Calculated properties

Experiment gives B2O3 (amorphous) an optical gap of 7.2 eV. At the RPBE level, beta-boron oxide (Cmc2$_{1}$) (compare: structure) shows a bandgap computed using the RPBE functional of 8.33 eV.
At the RPBE level, BaRh$_{2}$Si$_{2}$ (I4/mmm) (compare: structure) shows a bandgap computed using the RPBE functional of 0.00 eV.
At the RPBE level, NiTh$_{4}$N$_{4}$ (I4/mmm) (compare: mixture) shows a bandgap computed using the RPBE functional of 0.00 eV.
In experiments on BN (hexagonal (h-BN), P63/mmc), the band gap is 5.8 eV (reflection). At the RPBE level, w-boron nitride (P6$_{3}$mc) (compare: structure) shows a bandgap computed using the RPBE functional of 5.34 eV.
Experiment gives MgTe (phase not stated) a band gap of 3.6 eV. At the RPBE level, magnesium telluride (MgTe) (Pm-3n) (compare: structure) shows a bandgap computed using the RPBE functional of 2.19 eV.
At the RPBE level, scandium monogermanide (ScGe) (Cmcm) (compare: elements) shows a bandgap computed using the RPBE functional of 0.00 eV.
According to RPBE, Th$_{2}$TcCo$_{3}$ (C2/m) (compare: mixture) has a bandgap computed using the RPBE functional of 0.00 eV.